Calculated properties

crystal, space group, method, result
Mg2Rh12P7, "P-6, #174", DFT (r2SCAN), minimum rhodium–phosphorus bond distance d_min 2.24 Å; minimum magnesium–rhodium bond distance d_min 2.91 Å
Ti6Al7, "R-3m, #166", DFT (r2SCAN), minimum Ti–Ti interatomic distance 2.36 Å; minimum Al–Al interatomic distance 2.53 Å; minimum titanium–aluminum bond distance d_min 2.84 Å
Sr2PtZn3Al4, "P-4m2, #115", DFT (r2SCAN), minimum platinum–aluminum bond distance d_min 2.52 Å; minimum zinc–aluminum bond distance d_min 2.52 Å; minimum strontium–zinc bond distance d_min 3.32 Å
Rb4AuOBr, "I4mm, #107", r2SCAN+rVV10, minimum rubidium–oxygen bond distance d_min 2.66 Å; minimum rubidium–gold bond distance d_min 3.47 Å; minimum rubidium–bromine bond distance d_min 3.47 Å
Ca2RuGa6, "P-3m1, #164", DFT (r2SCAN), minimum ruthenium–gallium bond distance d_min 2.55 Å; minimum calcium–gallium bond distance d_min 3.07 Å
Na2Ni2FeO6, "C2/m, #12", r2SCAN+U, minimum iron–oxygen bond distance d_min 1.86 Å; minimum nickel–oxygen bond distance d_min 1.88 Å; minimum sodium–oxygen bond distance d_min 2.32 Å
LaNiSn3, "I4mm, #107", DFT (r2SCAN), minimum nickel–tin bond distance d_min 2.48 Å; minimum lanthanum–nickel bond distance d_min 3.38 Å
Na4BaCu3F12, Im-3, DFT (r2SCAN), minimum copper–fluorine bond distance d_min 1.90 Å; minimum sodium–fluorine bond distance d_min 2.22 Å; minimum barium–fluorine bond distance d_min 2.89 Å
SrMnAl4, "Pmma, #51", DFT (r2SCAN), minimum manganese–aluminum bond distance d_min 2.41 Å; minimum strontium–manganese bond distance d_min 3.11 Å
Ag3PuI2F6, "C2/m, #12", r2SCAN+U, minimum plutonium–fluorine bond distance d_min 2.08 Å; minimum silver–fluorine bond distance d_min 2.61 Å; minimum silver–iodine bond distance d_min 2.71 Å
Mg5Ni, C2/m, DFT (r2SCAN), minimum magnesium–nickel bond distance d_min 2.60 Å; minimum Mg–Mg interatomic distance 2.97 Å
CsRb(BF4)2, R-3m, DFT (r2SCAN), minimum boron–fluorine bond distance d_min 1.40 Å; minimum rubidium–fluorine bond distance d_min 2.86 Å; minimum cesium–fluorine bond distance d_min 3.22 Å
Mn4O7F, Pc, r2SCAN+U, minimum manganese–oxygen bond distance d_min 1.83 Å; minimum manganese–fluorine bond distance d_min 1.95 Å
Rh2CoSb, "I4/mmm, #139", DFT (r2SCAN), minimum rhodium–cobalt bond distance d_min 2.70 Å; minimum rhodium–antimony bond distance d_min 2.70 Å
Rb4NaCe3O8, "R-3m, #166", r2SCAN+U, minimum cerium–oxygen bond distance d_min 2.30 Å; minimum sodium–oxygen bond distance d_min 2.53 Å; minimum rubidium–oxygen bond distance d_min 2.82 Å
Hf2Al6Si, C2/m, DFT (r2SCAN), minimum hafnium–silicon bond distance d_min 2.63 Å; minimum Al–Al interatomic distance 2.65 Å
Ta10SeS3, P4mm, r2SCAN+rVV10, minimum tantalum–sulfur bond distance d_min 2.53 Å; minimum tantalum–selenium bond distance d_min 2.64 Å; minimum Ta–Ta interatomic distance 2.84 Å
Sc2Si9B36C, "Cm, #8", DFT (r2SCAN), minimum boron–carbon bond distance d_min 1.61 Å; minimum B–B interatomic distance 1.68 Å; minimum silicon–carbon bond distance d_min 1.82 Å; minimum silicon–boron bond distance d_min 1.93 Å; minimum Si–Si interatomic distance 2.35 Å; minimum scandium–boron bond distance d_min 2.70 Å
WBr2Cl2, C2/m, r2SCAN+U+rVV10, minimum tungsten–chlorine bond distance d_min 2.32 Å; minimum tungsten–bromine bond distance d_min 2.58 Å
GdHBrCl, "P-6m2, #187", r2SCAN+rVV10, minimum gadolinium–hydrogen bond distance d_min 2.21 Å; minimum gadolinium–chlorine bond distance d_min 2.81 Å; minimum gadolinium–bromine bond distance d_min 2.93 Å
Ca5Rh2, "C2/m, #12", DFT (r2SCAN), minimum Rh–Rh interatomic distance 2.76 Å; minimum calcium–rhodium bond distance d_min 2.80 Å
BaPdInGa, R3m, DFT (r2SCAN), minimum palladium–gallium bond distance d_min 2.61 Å; minimum palladium–indium bond distance d_min 2.82 Å; minimum barium–gallium bond distance d_min 3.51 Å
Dy2Y2BICl4, "C2/m, #12", r2SCAN+rVV10, minimum yttrium–boron bond distance d_min 2.47 Å; minimum dysprosium–boron bond distance d_min 2.56 Å; minimum yttrium–chlorine bond distance d_min 2.72 Å; minimum dysprosium–iodine bond distance d_min 3.18 Å
RbAgPaTe3, "Cmcm, #63", r2SCAN+rVV10, minimum silver–tellurium bond distance d_min 2.78 Å; minimum protactinium–tellurium bond distance d_min 3.10 Å; minimum rubidium–tellurium bond distance d_min 3.64 Å